Calculated properties

gaseous pyrazine⁺, doublet, cation of: pyrazine; ωB97X-D3(BJ); C–H bond length 1.087 angstrom; C–C bond length 1.430 angstrom; C–N bond length 1.299 angstrom
an interstitial O2 molecule in amorphous In-Zn oxide (In:Zn = 1:1); r2SCAN (remark: a learned potential made the glass; not checked against measurements, and a related check on crystals missed); standard deviation among sites neighboring voids of the 0/-2 charge-state transition level 0.31 eV; standard deviation among sites neighboring voids of the -1/-2 charge-state transition level 0.24 eV
bare (0001) surface of α-Al$_{2}$O$_{3}$, ordered monolayer of the sulfonic acid C10H5F17O3S (R-SO3H → RSO3* + H*, R = 1H,1H,2H,2H-perfluorodecyl, H* on a surface anion), grafting density 2.04 molecules/nm², 2 per simulation cell; rev-vdW-DF2 (remark: a surface atom has sunk, which raises the work function, and another form may be as low); no. of gauche bonds in tails 1 per cell; mean number of surface anchoring bonds 2 per molecule; average O(molecule)–Al(surface) bond distance 1.86 angstrom; bond distance between the adsorbate F and the surface Al 1.93 angstrom
wurtzite ZnO with Se on 8.33% of the anion sites, stress-free, Zn48O44Se4 cell; PBEsol (remark: not checked against measurements); electromechanical coupling factor kt² 6.3 %
In-Ga-O in the amorphous phase (In:Ga at. ratio 1:1), O atom (bonded to 1 In and 2 Ga; 3.92 Å from the defect) at interstitial H (charge -1; as a hydroxyl; nearest metals Ga at 2.3 Å, In at 2.5 Å, In at 2.8 Å, In at 3.1 Å and In at 3.4 Å); LAK on r2SCAN geometries (remark: such values missed their lab check; a learned potential made the glass; metals trap two of the electrons, and in HSE06 such forms are almost never as stable as charge +1; includes a lasting rearrangement of the glass); ¹⁷O quadrupolar coupling constant C_Q 5.92 MHz
InGaZnO4 (P2/m), vacancy of O next to a vacancy of Zn, Ga and Zn ordered in rows, charge +1, spin 1/2, on the O site with 2 Ga and 2 Zn at a mean 1.99 Å, about C1 symmetry, nucleus: In with 6 O at 2.13 to 2.23 Å, 2.22 Å from the atom with the most spin; HSE06 (remark: the isotropic part lacks core polarization); isotropic hyperfine coupling constant a$_{iso}$ for ¹¹⁵In -164 MHz; b(¹¹⁵In) (A∥ = a + 2b) 1.15 MHz
a free-standing (001) film of 6 cation layers cut from polar orthorhombic (Pca21) Hf0.5Zr0.5O2, polar axis c, Hf and Zr in alternate planes, with 1 × (O replaced by N on the positive face and H⁺ added on the negative face) per 26 Å² cell; one-shot HSE06 on r2SCAN+rVV10 orbitals and geometries (remark: this method missed its lab check; sensitive to the arrangement of H; the k-mesh can miss a band edge); ionisation energy from the bulk band edge (polarisation's positive face) 8.92 eV; IE from the bulk valence band edge (P⁻ face) 7.39 eV
4H-SiC, nearest-neighbor Cl$_\text{C}$–H$_\text{i}$ pair, 4H polytype, charge -1, spin 1/2, on the hexagonal site of C, about C1 symmetry, nucleus: Si with 3 C at 1.83 to 1.84 Å, 1 Cl at 2.47 Å and 2 Si at 2.64 Å, with the most spin; PBEsol on HSE06 geometries; site spin magnetisation (Voronoi-cell integration) 0.236 electrons
gas-phase protolysis Al(CH3CH(CH3)O)(CH3)2 + HCOOH → Al(HCOO)(CH3)2 + CH3CH(CH3)OH; r2SCAN-D4//ωB97X-D3(BJ); heat of reaction ΔH at 298 K -68.6 kJ mol⁻¹
rutile TiO$_{2}$ with 1 Ca_Ti and 1 V_O per 12-f.u. cell, zero-stress geometry in Pm, lowest-energy atomic arrangement found, directions of the perfect rutile cell, taking a ≤ b; PBEsol on r2SCAN+rVV10 geometries (remark: this method missed its lab check; the rutile cell is partly reconstructed; the rutile cell can't hold a distortion that may lower it); optical dielectric constant along the a axis 6.42; ε$_{∞}$ (E ∥ b) 6.42; optical-frequency dielectric constant for E ∥ c 7.47
ZrB$_{2}$ (#191), AlB$_{2}$-type phase, under pure shear stress on (0001) along [2$\bar{1}$$\bar{1}$0]; r2SCAN; shear-induced dilatation at 1.4% shear strain 0.0 %; shear-induced dilatation at 3.5% shear strain 0.1 %; shear-induced dilatation at 7% shear strain 0.6 %; shear-induced dilatation at 10.5% shear strain 1.2 %; shear-induced dilatation at 14% shear strain 2.2 %; shear-induced dilatation at 17.5% shear strain 3.3 %
amorphous indium gallium zinc oxide with an atomic ratio of In:Ga:Zn = 2:1:1, Ga atom (bonded to 5 O at 1.88 to 2.02 Å), no defects, quench #4; r2SCAN with semicore states (remark: such values missed their lab check; a learned potential made the glass); C_Q(⁷¹Ga) 16.9 MHz
Ru(0001) surface with a monolayer of hydrogen adsorbed at fcc hollow sites, O atom (in H2O2; bonded to H and O, and to Ru of the surface) of reacted O3 (split into H2O2 (with H2 from the slab, on Ru) and O (on Ru)), 0.99 nm⁻² coverage; RPBE ΔSCF on r2SCAN+rVV10 geometries (remark: not checked against measurements; other products may be lower); ΔBE(O 1s) relative to O-bonded O in O$_{3}$ gas, after adding the adsorbate-free surface work function Φ -3.89 eV
polar Pca2₁ phase of HfO$_{2}$ with 6.25 cat.% Y and 6.25 cat.% Ta, (001) film with ε$_{xx}$ = ε$_{yy}$ = +2% in the film plane, one quasirandom Hf$_{28}$Y$_{2}$Ta$_{2}$O$_{64}$ supercell, monodomain, index 1 for the long axis, index 3 for the polarization direction relative to fluorite; r2SCAN+rVV10 (remark: not checked against measurements); effective thin-film piezoelectric coefficient d$_{33}$,f (substrate-clamped, along the surface normal) -5.97 pm/V
amorphous In-Ga-Zn oxide (In:Ga:Zn = 3:2:1), O atom (of a hydroxyl; neighbours In at 2.07 Å (which has 5 O), In at 2.14 Å (6 O); H at 0.976 Å; 0.98 Å from the defect) at interstitial H (charge +1; as a hydroxyl; nearest metals In at 2.6 Å, Ga at 2.6 Å, In at 2.8 Å, In at 3.1 Å and In at 3.1 Å); r2SCAN ΔSCF (remark: a learned potential made the glass; includes a lasting rearrangement of the glass; without the cell's charged background, about 0.2 eV higher per unit of positive charge); O 1s XPS binding energy shift vs. the mean over O atoms in the defect-free film 1.11 eV
alpha-As$_{2}$Se$_{3}$, P$_\text{Se}$, occupying 4e with 2 As neighbours at an average 2.41 Å; r2SCAN+rVV10 with HSE06 band edges (remark: a charge may not be stable; this method missed its lab check on levels); ZPL energy for electron capture by the 0 charge state 1.10 eV; Franck–Condon shift for electron capture at charge 0 0.26 eV; avg. phonon energy (e⁻ capture at q = 0) 24 meV; lower bound on the HR factor for electron capture at charge 0 11.0; classical activation energy for non-radiative electron capture by a centre of charge 0 0.67 eV; 300 K emission peak width (FWHM) for capture of a CBM electron by the 0 charge state 0.28 eV
amorphous In-Ga-Zn oxide (In:Ga:Zn = 10:1:1), O atom (bonded to 4 In; 3.74 Å from the defect) at interstitial H (charge +1; as a hydroxyl; nearest metals In at 2.6 Å, In at 2.6 Å, In at 3.0 Å, In at 3.1 Å and In at 3.2 Å); r2SCAN (remark: such values missed their lab check; a learned potential made the glass; includes a lasting rearrangement of the glass); ¹⁷O quadrupolar coupling constant C_Q 1.14 MHz; quadrupolar asymmetry 0.72
O vacancy with added N near the amorphous SiO$_{2}$/amorphous InGaZnO$_{4}$ interface, at a depth of 2.2 Å in amorphous InGaZnO$_{4}$ from interface 1; HISS (remark: one site in one model; a metastable level in HSE06; the glass itself may hold the carrier; includes a wider rearrangement of the stack; the same calculation in HSE06 missed its lab check); E$_{t}$ − E$_{v}$ (+2/+1), a-InGaZnO$_{4}$ 3.07 eV
gaseous AlMe2(acac), name: (acetylacetonato)dimethylaluminium; binary-encounter-Bethe (BEB) theory on Hartree-Fock orbitals with an ωB97M-V threshold (remark: not checked against measurements); total cross section for ionization by electron impact at 10 eV 0.228 Å²; total cross section for ionization by electron impact at 12 eV 0.836 Å²; total cross section for ionization by electron impact at 15 eV 2.53 Å²; total cross section for ionization by electron impact at 20 eV 7.05 Å²; total cross section for ionization by electron impact at 30 eV 14.2 Å²; total cross section for ionization by electron impact at 50 eV 20.4 Å²
α-cristobalite SiO$_{2}$(101) with 4.9 Q³ silanols/nm², surface O atom (bonded to H and Si, and to Zn of the adsorbate; donating an H bond to O; level with the adsorbate-free surface's top heavy atom; one of 2 alike) beside intact adsorbed ZnCl2, 0.61 nm⁻² coverage; r2SCAN on r2SCAN+rVV10 geometries; ground-state q$_{Bader}$(O) -1.45 e; Bader charge on core-ionised O, counting the hole's positive charge -0.89 e; spread of the O 1s initial-state shifts across like atoms (highest minus lowest) 0.13 eV
a single Ru adatom on Co(0001) with Sb in a quarter of its top layer; RPBE (remark: the adatom is metastable, as it's lower once it enters or rearranges the surface; the added element's arrangement is assumed); energy change on exchange with a surface atom -1.643 eV
bare W(110), HfI4 adsorbed on a full inhibitor layer of pyridine (bound by pyridine → C5H4N* + ½ H2; 4.7 per nm²), 1.48 nm² cell; rev-vdW-DF2//r2SCAN+rVV10 (remark: not checked against measurements); E$_{ads}$ of the molecule (negative = bound) -0.43 eV
gas-phase dissociation Al(OMe)3 → Al(OMe)2 + OCH3; r2SCAN-D4//ωB97X-D3(BJ) (remark: not checked against measurements); BDE at 0 K 4.58 eV
interstitially incorporated Mo in amorphous La$_{2}$O$_{3}$, q = +5 e, Fermi level in mid-gap, arithmetic mean over the global-minimum sites of the cells; r2SCAN+rVV10 on r2SCAN geometries (remark: not checked against measurements; a learned potential made the glass; the glass settled further in some cells); dissolution energy relative to bulk Mo -0.39 eV; solution energy relative to an isolated Mo atom -6.38 eV